* BiMg2MnO6 (space group No. 146): HSE06 ε_inf 6.72, refractive index 2.59, optical anisotropy Δn 0.065, normal-incidence reflectivity from ε_∞ 0.196, α_e 17.3 Å³ per formula unit
* SnOF2 (space group Pca21): r²SCAN and r²SCAN+rVV10 ε_inf 2.95, ionic dielectric constant ε_ion 8.41, refractive index 1.72, optical anisotropy Δn 0.134, normal-incidence reflectivity from ε_∞ 0.070, α_e 4.71 Å³ per formula unit
* double perovskite Sr2ErMoO6: HSE06 ε_inf 4.48, refractive index 2.12, optical anisotropy Δn 0.033, normal-incidence reflectivity from ε_∞ 0.128, α_e 17.6 Å³ per formula unit
* KLa2NbO6 (space group No. 12): HSE06 ε_inf 3.67, refractive index 1.92, optical anisotropy Δn 0.034, normal-incidence reflectivity from ε_∞ 0.099, α_e 17.8 Å³ per formula unit
* HfTaVO6 (space group P42nm): r²SCAN+U and HSE06 ε_inf 4.67, ionic dielectric constant ε_ion 29.5, refractive index 2.16, optical anisotropy Δn 0.093, normal-incidence reflectivity from ε_∞ 0.135, α_e 13.7 Å³ per formula unit
* Ba4CaCu2O6(CO3) (space group No. 38): r²SCAN (remark: Its Cu is formally divalent, but has no moment here. Opposed spins weren't tried, and may lie lower and have a far wider gap, so this state and its values may be false) ε_inf 4.08, ionic dielectric constant ε_ion 10.4, refractive index 2.02, optical anisotropy Δn 0.112, normal-incidence reflectivity from ε_∞ 0.114, α_e 32.9 Å³ per formula unit
* LaPdBi (space group No. 216): HSE06 ε_inf 17.3, refractive index 4.16, optical anisotropy Δn 0.000, normal-incidence reflectivity from ε_∞ 0.375, α_e 16.5 Å³ per formula unit
* Rb2SiF6 (space group No. 225): HSE06 ε_inf 1.86, refractive index 1.36, optical anisotropy Δn 0.000, normal-incidence reflectivity from ε_∞ 0.024, α_e 7.90 Å³ per formula unit [measured: refractive index 1.3534 (at 589 nm)]
* TaI2Cl2 (space group No. 71): r²SCAN and r²SCAN+rVV10 ε_inf 5.27, ionic dielectric constant ε_ion 2.14, refractive index 2.29, optical anisotropy Δn 0.493, normal-incidence reflectivity from ε_∞ 0.154, α_e 21.1 Å³ per formula unit
* infinite-layer CaCuO2: PBEsol+U ε_inf 8.63, ionic dielectric constant ε_ion 9.44, refractive index 2.94, optical anisotropy Δn 1.253, normal-incidence reflectivity from ε_∞ 0.242, α_e 7.94 Å³ per formula unit
* beta-TeO3: r²SCAN ε_inf 4.54, ionic dielectric constant ε_ion 8.12, refractive index 2.13, optical anisotropy Δn 0.112, normal-incidence reflectivity from ε_∞ 0.131, α_e 5.97 Å³ per formula unit
* InAlCl4 (space group No. 62): r²SCAN and r²SCAN+rVV10 (remark: has imaginary modes) ε_inf 3.15, refractive index 1.77, optical anisotropy Δn 0.053, normal-incidence reflectivity from ε_∞ 0.078, α_e 16.8 Å³ per formula unit, highest longitudinal-optic (LO) polar mode frequency 525 cm-1
* WO3 (space group No. 63): r²SCAN ε_inf 5.10, ionic dielectric constant ε_ion 64.7, refractive index 2.26, optical anisotropy Δn 0.327, normal-incidence reflectivity from ε_∞ 0.149, α_e 7.71 Å³ per formula unit [measured: WO3 (P21/c): electronic permittivity 5 (300 K), refractive index 2.5 (single crystal, 298 K, mean of principal indices, modified Chaulnes method), size of the birefringence 0.42 (single crystal, 298 K, maximum birefringence, modified Chaulnes method)]
* BaTa2O6 (space group No. 51): HSE06 ε_inf 4.32, refractive index 2.08, optical anisotropy Δn 0.189, normal-incidence reflectivity from ε_∞ 0.123, α_e 15.9 Å³ per formula unit
* güggenite (Cu2MgO3): HSE06 ε_inf 4.72, refractive index 2.17, optical anisotropy Δn 0.452, normal-incidence reflectivity from ε_∞ 0.137, α_e 7.90 Å³ per formula unit
* CaCoFeF6 (space group P42nm): HSE06 ε_inf 2.23, refractive index 1.49, optical anisotropy Δn 0.021, normal-incidence reflectivity from ε_∞ 0.039, α_e 8.23 Å³ per formula unit